Ge dangling bond backed by Si_2Ge, with added F, in the interface region of SiO2 on a strain-relaxed Si0.75Ge0.25(001) substrate, 0.9 Å from interface 1 on the Si0.75Ge0.25 side / r2SCAN meta-GGA (remark: one site in one model; shallow levels aren't counted; a lower structure may be missing) / sole stable charge state within the Si0.75Ge0.25 band gap 0.00 e